DFT results

YNiZnSi2 (I-4m2) / DFT-PBEsol / average volume per atom 15.3 Å3/atom